First-principles data

transition-state theory on RPBE with r2SCAN+rVV10's prefactor predicts that a single Ga adatom on Cu(110) (remark: the same calculation in r2SCAN+rVV10 missed its lab check on barriers) has a rate per path of hopping in the second easiest direction (25 °C) of 21 s⁻¹, a rate per path of hopping in the second easiest direction (100 °C) of 3800 s⁻¹, a rate per path of hopping in the second easiest direction (250 °C) of 1.4e+06 s⁻¹ and a rate per path of hopping in the second easiest direction (400 °C) of 3.9e+07 s⁻¹.